Computed values

Task: estimate the PBEsol result for CdZrO3 (cadmium zirconate) [R3c, rhombohedral] (-3% uniaxial strain along [1-100]).
Answer: mean transverse strain 1.150 %

Q: What does rev-vdW-DF2 give for FeCoSeTe [Pmm2, orthorhombic] (-0.75% biaxial strain in the (001) plane)?
A: The theoretical band gap is 0.00 eV.

Q: What does PBEsol give for tungsten molybdenum oxide (W2MoO9) [Cmmm, orthorhombic]?
A: The longest distance from O to its first shell of neighbours is 1.900 Å.

Task: estimate the PBEsol result for titanium zirconium oxide (Ti2Zr3O10) [R-3m, rhombohedral] (at 2 GPa).
Answer: lattice constant a 3.524 Å, lattice constant c 42.20 Å, density 5.811 g/cm³, mean distance to the nearest neighbour 2.093 Å and mean distance from the Ti site to its 8 nearest neighbours 2.096 Å

When BaTiO3 (P4mm) is measured, the electron mass is 6.5 m_e (n-type).
Task: estimate the PBE result for cubic barium titanium oxide [Pm-3m, cubic] (-1% uniaxial strain along [001]).
Answer: mean electron mass 0.61 electron masses

Task: estimate the PBEsol result for AuCuBi intermetallic [P4/nmm, tetragonal].
Answer: density 13.36 g/cm³, mean distance to the nearest neighbour 2.700 Å, lattice constant a 4.200 Å, lattice constant c 6.619 Å and mean distance from the Bi site to its first shell of neighbours 2.784 Å

Task: estimate the PET-OMAD-S (machine-learned potential) result for Al2CS [R3m, rhombohedral] (+0.5% uniaxial strain along [1-100]) (remark: without LO-TO splitting).
Answer: top optical phonon 726 cm⁻¹

Task: estimate the SCAN result for Al4Sb3P [Amm2, orthorhombic] (Ima2 order) (remark: doubtful: it includes the strain energy of another functional's geometry).
Answer: energy relative to the P-43m order 9.745 meV/atom

Task: estimate the PBE result for La2RuAlO6 [I4/m] (-0.5% biaxial strain in the (001) plane).
Answer: density of states within about 0.2 eV of the Fermi level 0.429 states/eV per atom, spin polarisation near the Fermi level -89.24 % and largest spin moment on one atom 0.680 μB

Task: estimate the HSE06@PBE result for a sheet of Si2AsP (+2% biaxial strain in its plane) (remark: doubtful).
Answer: ionization potential 6.00 eV

Task: estimate the MACE-MPA-0 (machine-learned potential) result for lead copper sulfide (PbCuS2) [P4/mmm, tetragonal].
Answer: lowest optical phonon at the zone centre (negative if imaginary) -137.4 cm⁻¹

Task: estimate the revTPSS result for wurtzite boron arsenide.
Answer: energy relative to the zinc blende structure 6.55 meV/atom

Q: What does r²SCAN give for anti-CdCl2-type cesium monoxide (-1.2% biaxial strain in the (0001) plane)?
A: The strain normal to the (0001) plane is 1.413 %.

Task: estimate the PBEsol result for AlGa3Sb3As [Cm, monoclinic].
Answer: energy of formation -0.16 eV per atom

In experiments on unstrained FeBO3 (R-3c), the ordered moment is 4.7 μB (for Fe, 77 K).
Q: What does PBEsol give for calcite-type ferric borate [R-3c, rhombohedral] (-0.8% uniaxial strain along [0001]) (remark: not the ground state)?
A: The density of states within about 0.2 eV of the Fermi level is 0.760 states/eV per atom, the spin polarisation near the Fermi level is -40.66 %, the largest spin moment on one atom is 3.835 μB, the energy relative to the unstrained cell is 0.336 meV/atom and the uniaxial stress, positive in tension is -1.391 GPa.

Q: What does HSE06 give for NdOCl (neodymium oxychloride) [Cmme, orthorhombic]?
A: The net moment is 0.00 μB per atom.

Task: estimate the LDA result for InGa3As2Sb2 [R3m, rhombohedral] (remark: doubtful).
Answer: density of states within about 0.2 eV of the Fermi level 0.028 states/eV per atom

Task: estimate the HSEsol result for PbSb2O6-type CaSb2O6 [P-31m] (+2.4% biaxial strain in the (10-10) plane, other dimensions held).
Answer: theoretical smallest direct gap 4.477 eV

Q: What does r²SCAN give for Ba2OsAlO6 [Fm-3m] (remark: not the ground state)?
A: The shear modulus (Hill average) is 101.0 GPa, the Young's modulus (Hill average) is 255.4 GPa, the elastic constant C11 is 271.3 GPa, the elastic constant C12 is 135.0 GPa, the elastic constant C44 is 131.5 GPa and the largest spin moment on one atom is 1.348 μB.

Task: estimate the PBEsol result for indium gallium aluminum phosphide (InGaAlP3) [P3m1, trigonal] (+1% biaxial strain in the (0001) plane).
Answer: lattice constant a 3.992 Å, lattice constant c 9.673 Å, density 3.788 g/cm³, mean distance to the nearest neighbour 2.393 Å, shortest distance from Al to its first shell of neighbours 2.353 Å and longest distance from Al to its first shell of neighbours 2.415 Å

Task: estimate the PET-MAD-S 1.6 (machine-learned potential) result for platinum palladium silicide (PtPdSi) [F-43m, cubic] (-1.5% uniaxial strain along [001]).
Answer: lowest optical phonon at the zone centre (negative if imaginary) 167.2 cm⁻¹

Task: estimate the RPBE+U result for tetragonal lead titanium oxide (remark: doubtful: it relaxed to a cell whose proportions differ from the given one's by over 8%).
Answer: theoretical smallest direct gap 2.941 eV

When Au (Fm-3m) is measured, the bulk modulus is 165 GPa.
Task: estimate the optB88-vdW result for face-centered cubic gold.
Answer: bulk modulus 144 GPa

Task: estimate the r²SCAN result for strontium mercury chloride (SrHgCl3) [R3c, rhombohedral].
Answer: energy of formation -1.75 eV per atom